Calculated properties

ScHfZr2As4 (No. 10); DFT (r2SCAN); real part ε1 of the complex permittivity for 633 nm light 3.7; ε″(633 nm) 9.2
Li2Si (R-3m); DFT (r2SCAN); real part ε1 of the complex permittivity for 633 nm light 2.3; ε″(633 nm) 2.8